Simulation summary

Task: estimate the DFT-PBEsol result for Cs4H4O16S3Se (P1).
Answer: ΔH_mix relative to CsHSO4 (P21/c) and CsHSeO4 (P21/c) 0.896 meV per atom